{"formula": "Br₂K₂ORb₂", "sg": "No. 139", "xc": "r²SCAN", "electron effective mass [m_e]": 0.40}
{"formula": "HfZrRh2As2", "sg": "P-4m2", "xc": "PBEsol+DMFT", "largest long-lived d-shell local moment in the paramagnetic state [μ_B]": 0.050, "highest instantaneous on-site magnetic moment of the d electrons [μ_B]": 1.188}
{"formula": "AgRh₂Ti₃", "sg": "No. 123", "xc": "r2SCAN+rVV10", "mean atomic volume [Å³ per atom]": 15.5}
{"formula": "OPTiY", "sg": "No. 129", "xc": "SevenNet-l3i5 (machine-learned potential)", "elastic stiffness constant C44 [GPa]": 26.60, "Poisson's ratio (Hill)": 0.330, "longitudinal sound velocity vl (polycrystalline) [km s⁻¹]": 5.584, "vt (polycrystal) [km s⁻¹]": 2.814, "Debye temperature derived from elastic moduli [K]": 362.7}